{"compound": "C30H30Gd2N2O16", "space_group": "P-1", "method": "DFT-HSE06", "computed smallest direct gap [eV]": 4.42}